First-principles data

Formula	Case	Theory	Mean O–Ca distance (defect O to 2 Ca neighbours) [Å]	Total spin magnetic moment [μ_B]
α-calcium fluoride	vacancy-O pair (V(F)–O(F)), orthorhombic C_2v center, charge q = +1	r2SCAN	2.302	1